Simulation summary

Ga1 Ge1 In2 Zn2 (space group P1), (001)-plane biaxial strain: +0.8% by r2SCAN => density of states within about 0.2 eV of the Fermi level 0.314 states/eV per atom, energy relative to the unstrained cell 0.861 meV/atom, mean in-plane stress, positive in tension 0.860 GPa